Computed values

Q: What does r2SCAN give for monoclinic NaBC₇ (P2/m, monoclinic)?
A: The volume is 10.5 Å³ per atom.

Q: What does r2SCAN give for rhombohedral Y₆Sc₁₃Pt₄₅ (R3m, rhombohedral)?
A: The energy of formation is -1.13 eV per atom.